DFT results

Compound  Space group  Case  Method  Remark  Computed band gap E_g [eV]
NaGaSe2  I4/mcm, No. 140  start: r²SCAN  GW (G0W0 from r2SCAN)  -  3.17
RbNaDy2O4  P6_3mc, No. 186  -  r2SCAN  4f levels left out  4.42